Simulation summary

bare W(110), reaction [C2H5O]* + HfCp2Me2 → Me* + [C2H5O]Hf(C5H5)2Me (HfCp2Me2 = bis(cyclopentadienyl)dimethylhafnium) at a full inhibitor layer of ethanol (bound by EtOH → C2H5O* + ½ H2; 6.7 per nm²), 1.48 nm² cell; r2SCAN+rVV10 (remark: not checked against measurements; the separated products may be too high); energy of the separated products relative to the separated reactants: 0.52 eV
bare Rh(111); r2SCAN+rVV10 (remark: the clean slab may have lower forms); work function: 5.22 eV
Mo3Al in Pm-3n, Mo on Al's site; RPBE + dilute-defect thermodynamics (remark: not checked against measurements); effective E_f of the defect in stoichiometric material at low T: 1.26 eV
an uncharged 180° domain wall in an NbOI2-type monolayer of NbOCl2, at +2% strain along the metal-oxygen chain axis with the other axis held, started between two pairs of chains, two walls per 2 cells; r2SCAN+rVV10 (remark: not checked against measurements; the wall may be at a saddle, and functionals differ widely); domain wall energy (negative if stripe domains are favored): 0.11 meV/Å; polar displacement ratio u_max/u_0 (peak between walls over uniform layer): 1
cubic Au in Fm-3m, #225, unsupported (110) film with a thickness of 0.73 nm, made, 5 monolayers; r²SCAN (remark: this method missed its lab check on elements' work functions); work function: 5.00 eV
perovskite SrTiO3 with 4 Ca for Sr in 8 formula units, one quasi-random cell, (001) film clamped to the lattice of SrVO3, space group Pm, pseudocubic axes a ≤ b, single domain at 0 K and fixed strain; LDA (remark: the same calculation in r2SCAN+rVV10 missed its lab check; the perovskite cell's tilts and polarity may come from its cation order; for one orientation of the dopants; seems to include a switch that may be irreversible; the cell is polar, so this may be a frozen ferroelectric's response; r2SCAN+rVV10 missed a lab check of how strain shifts anatase's soft mode; omits the quantum motion that keeps real SrTiO3 non-polar); field-induced polarization perpendicular to the film at 1 MV/cm, for the softer field polarity: 52.50 μC/cm²; out-of-plane energy storage density at 1 MV/cm (softer polarity): 2.51 J/cm³
pair of neutral Cr and Hf atoms in vacuum, pair energy minus the sum of the isolated-atom energies, lowest state found; scalar-relativistic CCSD(T) (remark: not checked against measurements); interaction energy at a separation of 0.9 Å: 203.8 eV
clean Ru(0001) surface, reaction HfCl4 → HfCl3* + Cl* at a full inhibitor layer of hexafluoroacetylacetone (enol) (bound by Hhfac → C5HO2F6* + ½ H2; 2.5 per nm²), less one molecule per cell,, lateral cell area 1.57 nm², under 10 Pa of gas; transition-state theory on optB88-vdW//r2SCAN+rVV10 (remark: not checked against measurements; with estimated vibrations); Arrhenius activation energy of the surface reaction starting from the adsorbed state at 250 °C: 0.41 eV; decadic logarithm of the rate coefficient in s⁻¹ for reaction out of the adsorbed state at 250 °C: 9.1; common logarithm of the rate coefficient for the reverse process (per second) at 250 °C: 9.4; lg(r_f / s⁻¹) per site, reverse reaction excluded, T = 250 °C: 4.1